Computed values

r2SCAN meta-GGA run on Al2 Ga1 In1 Pd4 (space group P2_1) finished: net magnetic moment μ = 0.0 μB per atom
r2SCAN+rVV10 run on Ga2 O6 U1 (space group P-31m) finished: net magnetic moment μ = 0.0 μB per atom
r2SCAN meta-GGA run on PON (space group I-4m2) finished: net magnetic moment μ = 0.0 μB per atom
r2SCAN meta-GGA run on NaBa2VO5 (space group Pnma) finished: net magnetic moment μ = 0.0 μB per atom
r2SCAN meta-GGA run on SrGa2S4 (space group Cccm) finished: net magnetic moment μ = 0.0 μB per atom
r2SCAN meta-GGA run on La2 N4 Th3 (space group R-3m) finished: net magnetic moment μ = 0.1 μB per atom
r2SCAN+rVV10 run on Cl3 K1 (space group C2/m) finished: net magnetic moment μ = 0.0 μB per atom
r2SCAN meta-GGA run on Ra1 Rh1 (space group P6_3/mmc) finished: net magnetic moment μ = 0.0 μB per atom
r2SCAN meta-GGA run on F3 Li1 Pb1 (space group P4mm) finished: net magnetic moment μ = 0.0 μB per atom
r2SCAN+rVV10 run on TlBi(AsO4)2 (space group Pm) finished: net magnetic moment μ = 0.0 μB per atom
r2SCAN+rVV10 run on Be1 F6 Ni1 (space group P-1) finished: net magnetic moment μ = 0.0 μB per atom
r2SCAN+rVV10 run on Ge1 Se1 (space group R-3m) finished: net magnetic moment μ = 0.0 μB per atom
r2SCAN meta-GGA run on Ba2 O6 Pa1 Y1 (space group P2_1/c) finished: net magnetic moment μ = 0.0 μB per atom
r2SCAN+rVV10 run on As1 S3 Tl1 Zn1 (space group Cmce) finished: net magnetic moment μ = 0.0 μB per atom
r2SCAN meta-GGA run on Al9 Cu9 Mg7 Te25 (space group P1) finished: net magnetic moment μ = 0.0 μB per atom
r2SCAN meta-GGA run on NiAs-type VP (space group P6_3/mmc) finished: net magnetic moment μ = 0.0 μB per atom
r2SCAN meta-GGA run on H1 N2 Ta6 (space group P-31m) finished: net magnetic moment μ = 0.0 μB per atom
r2SCAN meta-GGA run on Li1 Lu1 S2 (space group R-3m) finished: net magnetic moment μ = 0.0 μB per atom
r2SCAN meta-GGA run on Ba1 C6 Ga2 Mg1 (space group P6mm) finished: net magnetic moment μ = 0.0 μB per atom
r2SCAN meta-GGA run on Al4 Nd1 Th1 (space group P6/mmm) (remark: 4f moments left out) finished: net magnetic moment μ = 0.0 μB per atom
DFT (PBE) run on LaY (space group P-6m2) finished: net magnetic moment μ = 0.0 μB per atom
r2SCAN meta-GGA run on Na2ThP2 (space group P63/mmc) finished: net magnetic moment μ = 0.0 μB per atom
r2SCAN meta-GGA run on Ga1 Nb4 Sn2 Ti1 (space group I4/mcm) finished: net magnetic moment μ = 0.0 μB per atom
r2SCAN+rVV10 run on Al1 F2 H1 (space group C2) finished: net magnetic moment μ = 0.0 μB per atom